Simulation summary

Formula; Symmetry; Method; Work function [eV]
Hg2 Mg1(211); I4/mmm; r2SCAN; 4.0